Formula	Symmetry	Theory	Voigt–Reuss–Hill shear modulus [GPa]	Modulus of elasticity (Hill average) [GPa]	Elastic modulus C11 [GPa]	Elastic modulus C12 [GPa]	Elastic modulus C13 [GPa]
Sb2SeTe2	R3m	DFT (LDA)	30.06	75.46	96.05	26.76	37.72